Simulation summary

Within DFT-r2SCAN, Sn4Pb2S3Te3 (P2/m) is found to have a heat of formation of -0.3 eV/atom. MnSeO4 (Cmcm) was studied in DFT (LDA), where its largest atomic spin magnetic moment equals 4.331 μ_B. In experiments on MnSeO4 (Cmcm), the ordered moment is 4.76 μB (α, NiSO4 type, for Mn, 5 K, neutron diffraction). Within DFT-PBEsol, Hf2Cu2SnSiAs2 (P-4m2) (remark: without LO-TO splitting) is found to have a highest optical phonon frequency at Γ of 332 cm^-1. Within DFT-PBEsol, C2 Si1 V1 (P3m1) (+0.5% uniaxial deformation along [11-20]) is found to have an atomic volume of 11 Å³ per atom. Ba1 O3 Pb2 (C2/c) (at 2 GPa) was studied in DFT-HSE06, where its calculated band gap E_g equals 2.5 eV. Within DFT-PBEsol, Ti3Fe4Ga (P4/mmm) (remark: without LO-TO splitting) is found to have a highest optical phonon frequency at Γ of 384 cm^-1. Within r2SCAN+D3(BJ)-ATM, C3H20N4O10 (Fmm2) (at 4 GPa) (remark: doubtful) is found to have a direction-averaged hole mass m_h (harmonic mean) of 4.940 mₑ. Nb3 Pt2 Ti3 (R32) was studied in DFT-r2SCAN, where its reflectance R at λ = 589 nm equals 69.60 %, its n at 589 nm equals 3.362, its Im(ñ) at 589 nm equals 5.021, its n at 193 nm equals 1.412 and its Im(ñ) at 193 nm equals 2.566. Cd6S5Se (R3m) (at 1 GPa) was studied in DFT-HSE06, where its calculated minimum direct band gap equals 1.783 eV. Within SevenNet-0 (machine-learned potential), ordered Ge0.5Si3.5C (R3m) is found to have a bulk modulus B of 103 GPa. Sr2RuFeO6 (C2/m) was studied in BEEF-vdW, where its N(E) within ~0.2 eV of E_F equals 0.534 states/eV per atom and its spin polarization near E_F equals 56.69 %. Au1 In1 Ni4 (Cmmm) was studied in DFT-PBEsol, where its lowest zone-center optical phonon frequency (negative if imaginary) equals 83.37 cm^-1.